Formula & Symmetry & Case & Functional & Remark & Isotropic average of the dilute-limit defect resistivity per at.% [μΩ cm per at.%] & a-axis residual resistivity per atomic percent in the dilute limit [μΩ cm per at.%] & Residual resistivity increase per at.% of defects along [001], dilute limit [μΩ cm per at.%] \\
\hline
Al$_{3}$Ti & I4/mmm & titanium-on-aluminum antisite, Al 2b site, D0_22 structure & r2SCAN + defect scattering theory & not checked against measurements & 7.25 & 6.35 & 9.05 \\